{"formula": "2H delafossite silver aluminium oxide", "xc": "hybrid DFT (HSE06)", "minimum vertical separation between the two lowest conduction bands near the CBM (HSE06, up to 5 eV) [eV]": 1.53}
{"formula": "Ga2Ti2O7", "sg": "P21/c", "xc": "hybrid DFT (HSE06)", "minimum vertical separation between the two lowest conduction bands near the CBM (HSE06, up to 5 eV) [eV]": 0.04}
{"formula": "La2GaN3", "sg": "C2/c, no. 15", "xc": "hybrid DFT (HSE06)", "minimum vertical separation between the two lowest conduction bands near the CBM (HSE06, up to 5 eV) [eV]": 0.01}
{"formula": "β-Y2Si2O7", "sg": "C2/m", "xc": "hybrid DFT (HSE06)", "minimum vertical separation between the two lowest conduction bands near the CBM (HSE06, up to 5 eV) [eV]": 0.97}